With rev-vdW-DF2, we obtain for a single Cu-for-Ni substitution (site depth 4.4 Å) in Ni-terminated δ-Ni2Si(100) (crystal axes b, a, c in order of increasing length) a height of Cu above the clean surface's top atoms of -4.37 Å, a displacement of Cu from the lattice site of 0.10 Å, a distance from Cu to the nearest Si of 2.42 Å, a distance from Cu to the nearest Ni of 2.52 Å, a Bader charge of Cu of 0.02 e and a largest displacement of a host atom of 0.08 Å. With rev-vdW-DF2, we obtain for Cu in place of one Si atom in the top plane of the Si-terminated MnP-type RhSi(011) surface (axes b < a < c) a height of Cu above the clean surface's top atoms of 0.29 Å, a displacement of Cu from the lattice site of 0.30 Å, a distance from Cu to the nearest Si of 2.48 Å, a distance from Cu to the nearest Rh of 2.54 Å, a Bader charge of Cu of 0.10 e and a largest displacement of a host atom of 0.16 Å. With rev-vdW-DF2, we obtain for Cu in place of one Si atom 2.7 Å below the Si-terminated hexagonal MoSi2(10-11) surface a height of Cu above the clean surface's top atoms of -2.80 Å, a displacement of Cu from the lattice site of 0.09 Å, a distance from Cu to the nearest Si of 2.46 Å, a distance from Cu to the nearest Mo of 2.61 Å, a Bader charge of Cu of -0.24 e and a largest displacement of a host atom of 0.18 Å. Calculations on Cu in place of one Al atom in the top plane of the Al-terminated θ-CuAl2(001) surface with rev-vdW-DF2 yield a height of Cu above the clean surface's top atoms of -0.32 Å, a displacement of Cu from the lattice site of 0.43 Å, a distance from Cu to the nearest Al of 2.45 Å, a distance from Cu to the nearest Cu of 2.47 Å, a Bader charge of Cu of -0.81 e and a largest displacement of a host atom of 0.45 Å.